Crystal, Symmetry, System, Method, Remark, Result
argutite (germania), -, "Cl_O, 1/16 substitution", vdW-DF-cx, doubtful: it includes the strain energy of another functional's geometry, substitutional energy 4.1 eV
monoclinic Ag1 C1 Cd2 Cl1, "Pm, monoclinic", "V_Cd^×, relative to the pure elements, supercell of 30 atoms", PET-OMat-S (machine-learned potential), -, formation energy 1.5 eV